Simulation summary

r2SCAN+rVV10 gives a parallel bilayer of WS2 on MoS2 midway between AbA BcB and AbA CaC stacking (sites lettered from the bottom, anions in capitals, strained to a common lattice, doped by two symmetric gates, carriers at 300 K, atoms held fixed) (remark: not checked against measurements) an electronic free energy measured from the AbA BcB registry at a p-type carrier density of 3×10¹³ cm⁻² of 14.63 meV per unit cell, an electronic free energy measured from the AbA BcB registry at a p-type carrier density of 1×10¹³ cm⁻² of 14.06 meV per unit cell, an electronic free energy measured from the AbA BcB registry at a p-type carrier density of 0.3×10¹³ cm⁻² of 13.80 meV per unit cell, an electronic free energy relative to AbA BcB stacking with no carriers of 13.68 meV per unit cell, an electronic free-energy difference ΔF from the AbA BcB configuration at 0.3×10¹³ electrons/cm² of 13.74 meV per unit cell and an electronic free-energy difference ΔF from the AbA BcB configuration at 1×10¹³ electrons/cm² of 13.88 meV per unit cell.